Simulation summary

TiFeBe₄ in P6₃mc by DFT-r2SCAN → bulk modulus K 130 GPa
Li₂CuVO₄ in Pna2₁ by r2SCAN+U → bulk modulus K 84 GPa
CoAl₂ in C2/m by DFT-r2SCAN → bulk modulus K 139 GPa
WMo₆Re₂C₉ in P6̄2m by DFT-r2SCAN → bulk modulus K 388 GPa
HfZrCo₄Si₂ in P3m1 by DFT-r2SCAN → bulk modulus K 216 GPa
YO₂ in I4/mmm by DFT-r2SCAN → bulk modulus K 163 GPa
HgBeTe₂ in Pna2₁ by r2SCAN+rVV10 → bulk modulus K 51 GPa
Y₃Rh₂Sb₃ in I4/mmm by DFT-r2SCAN → bulk modulus K 79 GPa
KSrSb in P4/nmm by r2SCAN+rVV10 → bulk modulus K 17 GPa
Ti₃Ga₂ in I4/mmm by DFT-r2SCAN → bulk modulus K 121 GPa
MnCoGa in P3̄m1 by DFT-r2SCAN → bulk modulus K 129 GPa
Fe6Al2C in Fm-3m by DFT-r2SCAN → bulk modulus K 159 GPa
Sc₃HfH₈ in R3̄m by DFT-r2SCAN → bulk modulus K 114 GPa
Ba₄Sr₂Ir₃Ta₃O₁₈ in P3̄m1 by DFT-r2SCAN → bulk modulus K 191 GPa
NbSi₄N₇ in F4̄3m by DFT-r2SCAN → bulk modulus K 235 GPa
Ti₇MnAl₂₄ in P4/mmm by DFT-r2SCAN → bulk modulus K 113 GPa